First-principles data

## 2H-CuFeO2 (space group P63/mmc), start: r²SCAN
DFT (r2SCAN) results
band gap of the r2SCAN starting point for G0W0: 0.65 eV

## orthorhombic InGa2AlO6 (space group Pbca, orthorhombic)
r2SCAN meta-GGA results
magnetic moment per atom: 0.0 Bohr magnetons per atom

## hexagonal NiGa (space group P6/mmm, hexagonal)
r2SCAN meta-GGA results
density ρ: 7.69 g/cc
decomposition energy ΔE_d (compound minus competing phases): -2 meV/atom
cohesive energy per atom: 4.15 eV atom⁻¹
density of states at the Fermi energy: 0.37 per eV per atom

## monoclinic WNiRu (space group P21/m, monoclinic)
r2SCAN meta-GGA results
density ρ: 14.38 g/cc
decomposition energy ΔE_d (compound minus competing phases): 33 meV/atom
cohesive energy per atom: 6.33 eV atom⁻¹
density of states at the Fermi energy: 0.58 per eV per atom

## tetragonal Ca4P2Se (space group I-42d, tetragonal)
r2SCAN meta-GGA results
magnetic moment per atom: 0.0 Bohr magnetons per atom

## hexagonal Si2O3F2 (space group P6mm, hexagonal), (10-10) slab
r2SCAN meta-GGA results
surface energy: 1.0 J m⁻²

## orthorhombic LiBiO3 (space group Pccn, orthorhombic)
r2SCAN+rVV10 results
V/N: 12 Å3/atom

## triclinic SiAs2Se7 (space group P1, triclinic)
r2SCAN+rVV10 results
formation energy per atom: -0.2 eV atom⁻¹

## monoclinic La6Cr6O17 (space group C2, monoclinic), (10-2) slab
r2SCAN+U results
ionization energy: 4.3 eV

## Mn2Al9 (space group P21/c)
r2SCAN meta-GGA results
largest atomic magnetic moment: 2.13 Bohr magnetons
J_s: 0.00 T
abs((N_↑ − N_↓)/(N_↑ + N_↓)) at E_F: 0.00 %
min(E_non-FM) − E_FM: -63 meV per magnetic atom

## tetragonal Cu4AgZn4Ga (space group P4/m, tetragonal)
r2SCAN+rVV10 results
formation energy per atom: -0.1 eV atom⁻¹

## rhombohedral Ni3Mo2N4 (space group R-3m, rhombohedral)
r2SCAN meta-GGA results
formation energy per atom: -0.2 eV atom⁻¹

## monoclinic Sc8Ti10N21 (space group Cm, monoclinic)
r2SCAN meta-GGA results
shear modulus of elasticity: 145 GPa
modulus of elasticity in tension: 347 GPa

## orthorhombic LiNiB6 (space group Cmce, orthorhombic), non-spin-polarized
r2SCAN meta-GGA results
V/N: 8 Å3/atom

## trigonal LuO (space group P-3m1, trigonal)
r2SCAN meta-GGA results
V/N: 17 Å3/atom

## triclinic KSr2Ni2O6 (space group P-1, triclinic)
r2SCANh results
formation energy per atom: -1.9 eV atom⁻¹